## Sr2CuPd in Cm, #8
r2SCAN results
remark: doubtful: it includes the strain energy of another functional's geometry
ΔE_mix vs. R-3m SrCu and R-3m SrPd: -63.84 meV/atom